Computed values

| formula | symmetry | case | method | elastic strain energy [meV atom⁻¹] | average in-plane stress (tensile positive) [GPa] |
|---|---|---|---|---|---|
| CoB | Pnma | +1.6% (001) biaxial strain | MACE-MPA-0 (machine-learned potential) | 5.726 | 7.253 |